Computed values

[DFT (r2SCAN)] K2NaGaI4 (space group P2/m), neutral I vacancy (next to 2 Ga, 3 K and 1 Na), 32-atom cell: net spin moment of the cell = 1 μB, largest spin moment on one atom = 0.227 μB
[r2SCAN+rVV10] PtBr2I2 (space group C2/m), S substituting for Br, 1 in 10: net spin moment of the cell = 1 μB, largest spin moment on one atom = 0.612 μB